According to r²SCAN, a Zn atom (with a share of the trapped electrons; neighbours O at 1.93 and 1.96 Å; nearest metal In at 2.60 Å; 1.67 Å from the defect) at an O vacancy (charge 0; the missing O was bonded to 1 In, 1 Ga and 1 Zn; nearest metals Zn at 1.7 Å, In at 1.7 Å, Ga at 2.8 Å, In at 3.1 Å and Ga at 3.3 Å) in low-density a-InGaZnO₄ (ρ = 5.24 g/cm³) (remark: not checked against measurements; a learned potential made the glass; with the core hole its sign may differ) has an initial-state Zn 1s binding-energy shift (relative to its element's mean in the defect-free film) of 0.75 eV and an initial-state Zn 1s binding-energy shift (relative to the same atom without the defect) of 0.98 eV.